First-principles data

## orthorhombic WMoCo3Al3 (space group Pmm2)
DFT (PBEsol) results
remark: doubtful: it relaxed to a cell whose proportions differ from the given one's by over 8%
net magnetic moment: 0.13 μB/atom

## hexagonal Ta4Ir3 (space group P6/mmm)
HSE06 hybrid DFT results
density of states within about 0.2 eV of the Fermi level: 0.463 states/eV per atom

## cubic La2AgHg (space group Fm-3m)
r2SCAN meta-GGA results
theoretical band gap: 0.00 eV

## tetragonal Sc2PdSb3 (space group P-4m2)
HSE06 hybrid DFT results
theoretical band gap: 0.00 eV

## Ba2ZnAl (space group Imm2), -2.25% biaxial strain in the (100) plane, other dimensions held
HSE06 hybrid DFT results
remark: doubtful: the k-mesh, or the interpolation on it, may be too coarse
density of states within about 0.2 eV of the Fermi level: 0.529 states/eV per atom
mean Fermi velocity: 4.357 10⁵ m/s
energy relative to the unstrained cell: 7.189 meV/atom

## orthorhombic PbB2O4 (space group Cccm)
DFT (PBEsol) results
hole mass (harmonic mean over directions): 1.605 m_e
median energy of the optical transitions: 7.898 eV

## rhombohedral As2S2Se (space group R3m)
r²SCAN+D3(BJ) results
theoretical band gap: 0.88 eV
measured: As2S2Se (amorphous): optical gap = 1.79 eV (298 K, glass; edge at 15% transmission, 0.178 cm thick (absorption about 8 cm-1), optical transmission)

## trigonal PtI3 (space group P321)
mBEEF results
density of states within about 0.4 eV of the Fermi level: 0.629 states/eV per atom

## hexagonal HfPo (space group P63/mmc)
r2SCAN meta-GGA results
elastic Debye temperature: 239.5 K

## TiCoCu (space group I4mm), +1.6% biaxial strain in the (001) plane
r2SCAN meta-GGA results
density of states within about 0.2 eV of the Fermi level: 0.662 states/eV per atom
mean Fermi velocity: 2.476 10⁵ m/s
spin polarisation near the Fermi level: -48.62 %
largest spin moment on one atom: 1.295 μB
energy relative to the unstrained cell: 4.902 meV/atom
mean in-plane stress, positive in tension: 3.888 GPa

## monoclinic C12H8AgN5O3 (space group C2), pressurized to 3 GPa
r²SCAN+rVV10 results
hole mass (harmonic mean over directions): 3.809 m_e

## cubic Li2CdSn (space group Fm-3m)
DFT (PBEsol) results
density: 5.624 g/cm³
mean distance to the nearest neighbour: 2.864 Å
lattice constant a: 6.614 Å
mean distance from the Sn site to its 8 nearest neighbours: 2.864 Å

## monoclinic BeCu2SnSe4 (space group C2)
PET-OMat-S (machine-learned potential) results
volume: 22.1 Å³/atom

## KB2SbO6 (space group R-3)
DD-PBE0 results
theoretical band gap: 7.24 eV

## KAg3ZnC6N6 (space group P312)
SevenNet-0 (machine-learned potential) results
remark: without LO-TO splitting
highest zone-center phonon frequency: 2165 cm-1

## tetragonal Ni3Cu5 (space group P4mm)
DFT-LDA results
remark: doubtful: it includes the strain energy of another functional's geometry
formation energy: 0.02 eV/atom

## trigonal W2MoSiC4 (space group P3m1), (0001) in-plane biaxial strain of -3%, no out-of-plane cell relaxation
r2SCAN meta-GGA results
remark: doubtful
energy relative to the unstrained cell: 37.20 meV/atom

## Hf4NiP (space group P4/mcc)
DFT-LDA results
density of states within about 0.4 eV of the Fermi level: 0.844 states/eV per atom

## tetragonal TiNbSb (space group I4/mmm)
HSEsol+SOC results
volume: 18.7 Å³/atom

## tetragonal Nb3Pd2 (space group I4/mmm)
PBEsol+SOC results
formation energy: -0.28 eV/atom

## trigonal Co2Ga2Se5 (space group P-3m1), pressurized to 1.5 GPa
rVV10 results
lattice constant a: 3.745 Å
lattice constant c: 15.42 Å
density: 5.784 g/cm³
mean distance to the nearest neighbour: 2.449 Å
shortest distance from Co to its first shell of neighbours: 2.397 Å
longest distance from Co to its first shell of neighbours: 2.646 Å

## orthorhombic Pt3NiZn (space group Cmcm), FM ordering
r2SCAN meta-GGA results
net magnetic moment: 0.28 μB/atom

## monoclinic La8Sb3As2S3 (space group C2/m)
TM results
density of states within about 0.4 eV of the Fermi level: 0.378 states/eV per atom

## monoclinic LiAlSiGeO6 (space group P2), (010)-plane biaxial strain: +1%
TASK results
theoretical band gap: 6.94 eV